InGaZnO4 (amorphous), O atom (bonded to 2 In and 1 Ga; 3.49 Å from the defect) at an O vacancy (charge +2; the missing O was bonded to 2 In and 2 Zn; nearest metals Zn at 2.1 Å, In at 2.3 Å, In at 2.4 Å, Zn at 2.6 Å and Ga at 3.2 Å) by DFT (r2SCAN) (remark: not checked against measurements; a learned potential made the glass; without the cell's charged background, about 0.2 eV higher per unit of positive charge; with the core hole its sign may differ) => initial-state O 1s binding-energy shift (relative to its element's mean in the defect-free film) -0.19 eV, initial-state O 1s binding-energy shift (relative to the same atom without the defect) 0.30 eV